First-principles data

BEEF-vdW on rev-vdW-DF2 geometries predicts that an ordered monolayer of the amine C10H6F17N (R-NH2 → RNH2*, R = 1H,1H,2H,2H-perfluorodecyl) on bare Al(111) (remark: this kind of calculation missed its lab check) has a grafting density σ with minimum energy per molecule (σ = 2.42, 2.9 or 3.63) of 3.63 molecules/nm².

r²SCAN+rVV10 on rev-vdW-DF2 geometries gives an ordered monolayer of the alkyne C8H6 (R-C≡CH → RCC* + ½ H2, R = phenyl) on bare Rh(111) (remark: this kind of calculation missed its lab check) a grafting density σ with minimum energy per molecule (σ = 3.22, 4.02 or 4.6) of 4.02 molecules/nm².

rev-vdW-DF2 predicts that an ordered monolayer of the phosphonic acid C10H6F17O3P (R-PO(OH)2 → RPO3* + H2, R = 1H,1H,2H,2H-perfluorodecyl) on unmodified gold (111) (remark: this kind of calculation missed its lab check; without the herringbone reconstruction) has a grafting density σ with minimum energy per molecule (σ = 2.29, 2.75 or 3.43) of 2.75 molecules/nm².

rev-vdW-DF2 gives an ordered monolayer of the thiol C10H5F17S (R-SH → RS* + H*, R = 1H,1H,2H,2H-perfluorodecyl, H* on a surface anion) on bare La<sub>2</sub>O<sub>3</sub>(0001) in its hexagonal polymorph (remark: this kind of calculation missed its lab check; at one density or more, includes a rearrangement of the surface) a grafting density σ with minimum energy per molecule (σ = 2.49, 2.99 or 3.74) of 3.74 molecules/nm².

BEEF-vdW on rev-vdW-DF2 geometries gives an ordered monolayer of the carboxylic acid C11H5F17O2 (R-COOH → RCOO* + ½ H2, R = 1H,1H,2H,2H-perfluorodecyl) on unmodified platinum (111) (remark: this kind of calculation missed its lab check) a grafting density σ with minimum energy per molecule (σ = 2.5, 3 or 3.75) of 2.50 molecules/nm².

optB88-vdW on rev-vdW-DF2 geometries predicts that an ordered monolayer of the amine C8H19N (R-NH2 → RNH2*, R = octyl) on unmodified palladium (111) (remark: this kind of calculation missed its lab check; r2SCAN+rVV10's magnetism here may be an artefact) has a grafting density σ with minimum energy per molecule (σ = 3.81, 4.36 or 5.09) of 3.81 molecules/nm².

BEEF-vdW on rev-vdW-DF2 geometries predicts that an ordered monolayer of C6H6O (R-OH → RO* + ½ H2, R = phenyl) on unmodified molybdenum (110) (remark: this kind of calculation missed its lab check; at one density or more, a ring has leant over, and binds through its carbons) has a grafting density σ with minimum energy per molecule (σ = 3.58, 4.09 or 4.77) of 4.77 molecules/nm².

BEEF-vdW on rev-vdW-DF2 geometries gives an ordered monolayer of the carboxylic acid C7H6O2 (R-COOH → RCOO* + ½ H2, R = phenyl) on unmodified iridium (111) (remark: this kind of calculation missed its lab check) a grafting density σ with minimum energy per molecule (σ = 3.93, 4.49 or 5.24) of 3.93 molecules/nm².